HSE06 on r²SCAN geometries run on low-density amorphous structure of InGaZnO4 at 5.53 grams per cubic centimetre, Ga atom (bonded to 4 O; 3.86 Å from the defect) at an O vacancy holding two H (charge +2; as one H on metal and a hydroxyl; the missing O was bonded to 2 In, 1 Ga and 1 Zn; nearest metals Ga at 1.7 Å, Zn at 2.0 Å, In at 2.6 Å, In at 2.9 Å and Ga at 3.1 Å) (remark: such values missed their lab check; a learned potential made the glass) finished: gallium-71 quadrupolar coupling C_Q = -7.5 MHz
r2SCAN meta-GGA run on Chevrel-phase AgMo6Se8, cell and coordinates from the r²SCAN meta-GGA finished: ρλ along the a axis at constant λ = 39.3 ×10⁻¹⁶ Ω m², ρλ along the c axis at constant λ = 37.7 ×10⁻¹⁶ Ω m², resistivity × mean free path (constant MFP, based on direction-averaged conductivity) = 38.8 ×10⁻¹⁶ Ω m²
DD-PBE0 run on interstitial oxygen in amorphous indium gallium zinc oxide (In:Ga:Zn = 2:1:3), at a site where it rests at charge 0 as a peroxide ion, with O bonded to Zn at 1.90 Å, Zn at 2.05 Å, and O bonded to Zn at 2.08 Å, Zn at 2.12 Å, In at 2.14 Å, Fermi level at the conduction band minimum, against ½O2 (remark: a learned potential made the glass; not checked against measurements, and a related check on crystals missed; one site in one model) finished: energy required to form the defect in charge state 0 = 0.84 eV, energy required to form the defect in charge state -2 = -1.81 eV
r²SCAN+rVV10 run on the 180° domain wall on (31-40) in wurtzite GaP, an IDB* with a kink every 3½ cells, whose step moves those kinks (remark: this method missed its lab check) finished: expansion normal to the domain wall = 8 pm